Formula  Space group  Case  Functional  Remark  Result
sinoite (Si2N2O)  -  point defect Sc_Si, charge 0, spin 1/2, about C1 symmetry, nucleus: O with 2 Si at 1.61 to 1.64 Å, 2.64 Å from the atom with the most spin  r²SCAN on HSE06 geometries  in a test radical the isotropic part was over 25% off the all-electron value  ¹⁷O isotropic hyperfine coupling constant -12.6 MHz; A_dip(¹⁷O) (A∥ = A_iso + 2A_dip) -5.26 MHz
gaseous AlH2Ph  -  name: dihydrido(phenyl)aluminium  G0W0@ωB97X-D3(BJ)//ωB97X-D3(BJ)  not checked against measurements  binding energy of the occupied level numbered 2 from the HOMO, degenerate sets counted once 10.4 eV; binding energy of the occupied level numbered 3 from the HOMO, degenerate sets counted once 11.3 eV; binding energy of the occupied level numbered 4 from the HOMO, degenerate sets counted once 12.2 eV; binding energy of the occupied level numbered 5 from the HOMO, degenerate sets counted once 12.6 eV; binding energy of the occupied level numbered 6 from the HOMO, degenerate sets counted once 13.2 eV; binding energy of the occupied level numbered 7 from the HOMO, degenerate sets counted once 14.5 eV
N_O+F near the a-SiO2/a-InGaZnO4 interface (model 2)  -  in the amorphous InGaZnO4, 1.5 Å away from interface 1  DFT-HSE06  one site in one model; includes a wider rearrangement of the stack; an unsure charge correction; its depth differs with its charge; not checked against measurements  passivation reaction energy referenced to F2 molecules, with the Fermi level at mid-gap of amorphous InGaZnO4 (negative = exothermic) -1.95 eV; passivation reaction energy at the midgap Fermi level of amorphous InGaZnO4, HF consumed and 1/2 H2 formed (negative if exothermic) 0.95 eV
InAl3As4  P-43m  point defect Ir_In, chemically ordered alloy  DD-RSH-CAM  -  free-to-bound emission linewidth at 300 K (electron capture in charge state 0) 0.28 eV
amorphous gallium zinc oxide with an atomic Ga:Zn ratio of 1:1  -  O atom (bonded to 2 Ga and 2 Zn; to 2 Ga and 1 Zn without the defect; 3.54 Å from the defect) at an O vacancy holding two H (charge +2; as one H on metal and a hydroxyl; the missing O was bonded to 2 Ga and 1 Zn; nearest metals Ga at 1.9 Å, Ga at 1.9 Å, Ga at 3.5 Å, Zn at 3.8 Å and Ga at 3.8 Å)  HSE06 on r²SCAN geometries  such values missed their lab check; a learned potential made the glass; includes a lasting rearrangement of the glass  C_Q (e²qQ/h) of ¹⁷O 5.02 MHz
bare Re(0001)  -  ordered monolayer of the phosphonic acid C4H11O3P (R-PO(OH)2 → RPO3H* + ½ H2, R = butyl)  optB88-vdW on rev-vdW-DF2 geometries  not checked against measurements; a small difference, which magnifies errors  grafting energy per additional molecule between grafting densities of 3.81 and 4.36 nm⁻² (negative = favourable) -2.9 eV; grafting energy per additional molecule between grafting densities of 4.36 and 5.08 nm⁻² (negative = favourable) -3.2 eV
a single Ta adatom on Mo(110) under 3% of biaxial compression  -  -  transition-state theory on PBEsol with r²SCAN+rVV10's prefactor  not checked against measurements  k_hop per path along the easiest direction (T = 25 °C) 6400 s⁻¹; k_hop per path along the easiest direction (T = 100 °C) 310000 s⁻¹; k_hop per path along the easiest direction (T = 250 °C) 2.5e+07 s⁻¹; k_hop per path along the easiest direction (T = 400 °C) 2.9e+08 s⁻¹
Br/Al3Ta(110) (adatom, Al-terminated surface, preadsorbed C at 8.6 nm⁻²)  -  A = 1.4 nm²  RPBE//rev-vdW-DF2  the same calculation in rev-vdW-DF2 missed its lab check on clean surfaces; the surface itself rearranges; the layer rearranges into a lower form than its reference; the layer has a lower arrangement that the search missed; may include a further rebuilding of the surface  E_ad (negative = bound) -3.53 eV
hydrogen-terminated silicon (110) with one Si-H bond per top-layer atom  -  etch step (*Si)(*SiH)2Si• + PF5(g) → (*Si)(*SiH)2SiF + PF4(g) (the dangling bond taking F from PF5), in-plane cell area of 1.25 nm²  transition-state theory on RPBE//r²SCAN+rVV10  r2SCAN+rVV10 missed its lab check on barriers; semilocal DFT tends to lower or remove radicals' barriers  log10 of the reaction rate per free site in s⁻¹ from the gas phase at 1 Torr and 25 °C -14.5; log10 of the reaction rate per free site in s⁻¹ from the gas phase at 1 Torr and 250 °C -7.7; log10 of the reaction rate per free site in s⁻¹ from the gas phase at 1 Torr and 600 °C -3.9
oxygen on the nitrogen site near the interface of Si3N4 on polar-face GaN  -  interface 1 (Si3N4 on Ga-polar GaN(0001)), 1.4 Å into the GaN  DFT-HSE06  one site in one model; one charge is only metastable; this method missed its lab check  Fermi level position above the GaN VBM where the stable charge state changes between +1 and -1 3.79 eV
a-Al2O3-coated a-InGa3Zn2O8  -  Zn atom (bonded to 5 O at 1.99 to 2.19 Å; 1.2 Å from the defect's centre; 0.9 Å into the amorphous InGa3Zn2O8 from the interface) at a Ga vacancy with added H (charge 0; 1.5 Å into the amorphous InGa3Zn2O8 from the interface) in a stack  HSE06 ΔSCF  atoms' shifts narrowly missed their lab check; one small model of the interface; includes a wider rearrangement of the stack; atoms move off their sites  Zn 2p chemical shift from the average binding energy in the bulk-like region of the amorphous InGa3Zn2O8 in the absence of the defect 0.30 eV
hydroxylated monoclinic HfO2(-111) with 2.3 singly coordinated (terminal) OH, 2.3 bridging OH and 2.3 H2O per nm²  -  reaction O-H* + InMe3 → O-InMe2* + CH4 (first ligand exchange), surface supercell of 1.31 nm²  RPBE//r²SCAN+rVV10  r2SCAN+rVV10 missed its lab check on barriers  transition state energy with respect to the isolated reactants 0.85 eV; reverse barrier from the adsorbed products 2.07 eV